Computed values

1. a single W adatom on one layer of pseudomorphic Pt on Ir(111): r2SCAN+rVV10 (remark: the added element's arrangement is assumed) shortest distance to an Pt atom at the most stable adsorption site 2.36 Å, vertical distance above the outermost atom of the clean surface, at the minimum-energy site 1.72 Å, atoms-in-molecules (AIM) charge at the lowest-energy site 0.98 e, abs(m<sub>s</sub>) of the adatom from Hirshfeld partitioning, lowest-energy adsorption site 0.79 μB, hcp versus fcc hollow energy difference, hcp minus fcc -0.004 eV
2. single Zr adatom at a close-packed step on vicinal Pt(100): r2SCAN+rVV10 (remark: the adatom is metastable, as it's lower once it enters or rearranges the surface) shortest distance to an Pt atom at the bottom of the step 2.58 Å, AIM atomic charge at the step's foot 1.78 e, absolute value of the Hirshfeld magnetic moment at the step's foot 0.00 μB